First-principles data

formula & space group & system & functional & remark & spin population summed over all Hf atoms [electrons] & spin population summed over all Ni atoms [electrons] & spin population summed over all O atoms [electrons] \\
\hline
monoclinic HfO2 & P21/c & Ni-on-Hf substitution (NiHf), q = -1, S = 1/2, approximately C1 symmetry & PBEsol on HSE06 geometries & the ground state is unsure & 0.02 & 0.77 & 0.21 \\